DFT results

V3GaC2 (P6_3/mmc, hexagonal) by mTASK → electronic DOS in a window of about ±0.4 eV centered on the Fermi energy 0.461 states/eV per atom
La2Cu2S5 (P4_2/m, tetragonal) by BEEF-vdW → electronic DOS in a window of about ±0.4 eV centered on the Fermi energy 0.347 states/eV per atom
ZrIrCuAl (P42/mmc) by WC → electronic DOS in a window of about ±0.4 eV centered on the Fermi energy 0.472 states/eV per atom
TiIrSi (Pnma, orthorhombic), at 15 GPa by PBEsol → electronic DOS in a window of about ±0.4 eV centered on the Fermi energy 0.608 states/eV per atom
Ga6AlAsSb6 (R3m), -1% biaxial strain in the (0001) plane by PBEsol → electronic DOS in a window of about ±0.4 eV centered on the Fermi energy 0.050 states/eV per atom, energy relative to the unstrained structure 2.276 meV/atom, mean in-plane stress (negative in compression) -1.247 GPa
CaCoNi3O8 (R-3m) by r2SCAN → electronic DOS in a window of about ±0.4 eV centered on the Fermi energy 0.381 states/eV per atom, spin polarisation near the Fermi level 90.28 %, highest spin magnetic moment among all atomic sites 0.357 μB
MgLaYAl (P4/nmm) by r2SCAN → electronic DOS in a window of about ±0.4 eV centered on the Fermi energy 0.719 states/eV per atom, configurational energy (F-43m ordering taken as zero) 18.51 meV/atom
TaW3S2Se6 (P-6m2, hexagonal) by rev-vdW-DF2 → electronic DOS in a window of about ±0.4 eV centered on the Fermi energy 0.188 states/eV per atom